DFT results

Within r2SCAN+rVV10, one Xe atom in amorphous silicon nitride with 20 at.% incorporated H (SiN:H, simulated as Si44N62H26) (remark: not checked against measurements; the glass is a bond-switching model; in some cells counted from a lower form of the glass) is found to have a solution energy at the lowest site (from the free gas, negative if bound, median over 5 cells) of 0.78 eV and a solution energy at the lowest site with zero-point energy (from the free gas, negative if bound, median over 5 cells) of 0.79 eV.
Within rev-vdW-DF2 on r2SCAN+rVV10 geometries, one HF molecule in amorphous SiO2 (low density) (remark: not checked against measurements; the glass is a bond-switching model) is found to have a solution energy at the lowest site (from the free gas, negative if bound, median over 5 cells) of -0.42 eV.